Calculated properties

compound	space group	theory	remark	formation energy [eV atom⁻¹]	measured
TiSi3NbC5	P3m1	LDA	doubtful: it includes the strain energy of another functional's geometry	-0.06	-
In2Sb2Se3Te3	Imm2	PBEsol	doubtful: it relaxed to a cell whose proportions differ from the given one's by over 8%	-0.14	-
Bi2FeO6Sr	R3	PBEsol	-	-1.51	-
calcium nitride	P-3m1	r2SCAN+D3(BJ)-ATM	-	-0.93	Ca3N2 (hexagonal): formation enthalpy = -432 kJ/mol
Ge2Mo5V	P-4m2	r2SCAN+rVV10	doubtful: it includes the strain energy of another functional's geometry	-0.24	-
Co5Ti6	Immm	r²SCAN	-	-0.23	-
AlBa2P2	Cmc21	r²SCAN	-	-1.04	-
HfPt2Se4Te2	Cm	MACE-MPA-0 (machine-learned potential)	doubtful: it includes the strain energy of another functional's geometry	-0.60	-